Simulation summary

| formula | symmetry | case | experiment | functional | remark | result |
|---|---|---|---|---|---|---|
| Ga₄P₃As | P3m1, no. 156 | Ge at the As position (Ge(As)), sublattice concentration 1/4 | GaP0.75As0.25 (alloy, F-43m): band gap 2.12 eV (300 K, indirect, single-crystal epitaxial film, optical measurement) | WC | doubtful: the moment doesn't fit the electron count, so bands are partly filled on this k-mesh | computed widest gap near the Fermi level 0.440 eV; computed gap between filled and empty levels 0.000 eV |
| HfSn₃Ge₂Si₂O₁₆ | P1, no. 1 | - | - | PBEsol | - | density 3.963 g/cm³; mean distance to the nearest neighbour 1.734 Å; lattice constant a 7.395 Å; lattice constant b 7.399 Å; lattice constant c 9.183 Å; mean distance from Sn to its 4 nearest neighbours 1.948 Å |
| scheelite-type lead tungsten oxide(0 0 1) slab | I4₁/a, no. 88 | 6.1 Å thick | - | PBE | - | electron affinity 3.68 eV |
| CuInSSe(0 1 0) slab | Cc, no. 9 | 4.0 Å thick | - | revPBE+D3(BJ) | - | ionization potential 5.20 eV |
| YAl2Ge2 | P-3m1 | - | - | PBE | - | density of states within about 0.4 eV of the Fermi level 0.312 states/eV per atom |
| InGaAsBi(112̄0) slab | R3m, no. 160 | 11.0 Å thick | - | r²SCAN | - | computed band gap 0.57 eV |
| ScCo₂Si₂ | I4/mmm, no. 139 | - | - | PBEsol | - | density of states within about 0.2 eV of the Fermi level 0.504 states/eV per atom |
| GeSiN₂O(0 1 0) slab | Cm, no. 8 | 7.5 Å thick | - | PBE | - | mean distance to the nearest neighbour 1.708 Å; distance between the film's outermost nuclei 7.245 Å; shortest distance between two atoms 1.635 Å |